Calculated properties

hexagonal ZnInHfN3 (P63mc, #186) by r2SCAN meta-GGA → E_f -0.76 eV per atom
trigonal MnScTi4Se12 (P-31m, #162) by r2SCAN+rVV10 → E_f -1.22 eV per atom